Na9TaV2Te12 (P3m1) | B1WC | calculated band gap: 1.1 eV
Li₂SnF₆ (lithium hexafluorostannate) (#136), (001) surface, 4.6 Å thick film | HSE06 hybrid DFT | calculated band gap: 8.0 eV
(010) CKNSe surface (#14), 11.2 Å thick film | r2SCAN+D3(BJ)-ATM | calculated band gap: 4.3 eV
NiSc₆Zn₅ (#65) | r2SCAN+rVV10 | calculated band gap: 0.0 eV
Pd5Au4Ag2 (P-1), (010) surface, 14.5 Å film | DFT (PBEsol) | calculated band gap: 0.0 eV
(11-20) NiRuSi₂Ta₂ surface (#160), 6.1 Å thick film | SCAN+rVV10 | calculated band gap: 0.0 eV
BeCuAgCl4 (I-4) | M06-SX | calculated band gap: 4.1 eV
Al₂Ni₄SnY (#12) | PBEsol+DMFT | calculated band gap: 0.0 eV
Al₂AuGaLa, film, in (100) orientation,, ~9 Å thick ({100} of the parent tetragonal lattice), outermost Al replaced by In | r2SCAN meta-GGA | calculated band gap: 0.0 eV
(110) InMgSc₂ surface (#47), 7.7 Å thick film | DFT (PBEsol) | calculated band gap: 0.0 eV
NaSi₆ (#63) | HSE06 hybrid DFT | calculated band gap: 0.0 eV
(100) AuCl₆CuRb₂ surface (#139), 14.0 Å thick film | r2SCAN meta-GGA | calculated band gap: 0.7 eV